With r2SCAN+rVV10, we obtain for ZnIn$_{2}$SnP$_{4}$ (zinc indium tin phosphide) in I$\bar{4}$, #82 a bulk modulus K of 73 GPa. With r²SCAN, we obtain for the cubic Laves phase LaMg$_{2}$ (111) surface a surface energy per unit area of 0.90 J m-2. Calculations on the (013) surface of HfMnAs in Pnma with r²SCAN yield a WF of 3.85 eV. With HSE06, we obtain for tristrontium aluminate in R$\bar{3}$, #148 a theoretical minimum direct band gap of 4.93 eV. In experiments on Sr3Al2O6 (Pa-3), the band gap is 6.3 eV. Calculations on W$_{5}$N$_{6}$ (tungsten nitride) in P6$_{3}$/mcm, #193 with r²SCAN yield a calculated density of 14.36 g/cm^3, an energy above the lowest-energy combination of other phases of 172 meV per atom, a cohesive energy per atom of 6.58 eV/atom and a DOS at E$_{F}$ of 0.02 per eV per atom. Calculations on YZr$_{3}$N (yttrium zirconium nitride) in Pmn2$_{1}$, #31 with a learned potential, on slabs that it relaxed and DFT didn't yield a Wulff-averaged surface energy from slabs optimized by a machine learning interatomic potential without DFT relaxation of 1.80 J m-2, a Wulff area fraction of the main facet family from slabs relaxed with a machine-learning potential but not with DFT of 32 %, a flatness of the equilibrium crystal shape from slabs relaxed with a machine-learning potential rather than DFT of 1.172, an equilibrium crystal shape (ECS) elongation from MLFF-relaxed slabs without DFT relaxation of 1.05 and a sphericity of the equilibrium crystal shape from slabs relaxed with a machine-learning potential rather than DFT of 0.95. Calculations on Zn$_{2}$InPN$_{4}$ in Pc, #7 with HSE06 yield a theoretical band gap E$_{g}$ of 2.98 eV. With r²SCAN, we obtain for the (001) facet of Hf$_{3}$NiGe$_{3}$ (hafnium nickel germanide) in C2/m, #12 (slab: large) a fluorine adsorption energy calculated with the r²SCAN functional of -2.095 eV. Calculations on the intermetallic Co$_{2}$Ga$_{3}$ (0001) surface in P$\bar{3}$m1, #164 with r²SCAN yield a surface energy per unit area of 1.61 J m-2. With r2SCAN+rVV10, we obtain for the (210) surface of ZrAl31Bi16Sb16 in C2 a surface energy per unit area of 0.65 J m-2. With r²SCAN, we obtain for Cs$_{3}$Mo$_{15}$Te$_{17}$ (cesium molybdenum telluride) in P6$_{3}$/m, #176 a net magnetic moment μ of 0.00 Bohr magnetons per atom. With r²SCAN, we obtain for intermetallic NpPt$_{2}$Zn$_{4}$ in P4$_{2}$/mnm, #136 a shear modulus of elasticity of 29 GPa and a modulus of elasticity in tension of 81 GPa.